DFT results

Bi4AsTe2Se2Br [Cm]; PBE+D3(BJ); ΔE_mix vs. C2/m Bi4AsTe4Br and C2/m Bi4AsSe4Br: 1.515 meV/atom
Bi4AsTeSe3Br [Cm]; PBE+D3(BJ); ΔE_mix vs. C2/m Bi4AsTe4Br and C2/m Bi4AsSe4Br: 3.915 meV/atom
Bi4AsTe3SeBr [Cm]; LDA (remark: doubtful: it includes the strain energy of another functional's geometry); ΔE_mix vs. C2/m Bi4AsTe4Br and C2/m Bi4AsSe4Br: 6.843 meV/atom